First-principles data

[DFT-r2SCAN] tetragonal V2SrLi2O7 (I4/mmm, #139) (remark: or more): electron effective mass in the heaviest direction = 50 m₀
[DFT-r2SCAN] rhombohedral MgLa2GeO6 (R-3, #148): conduction-band effective mass = 2.01 m₀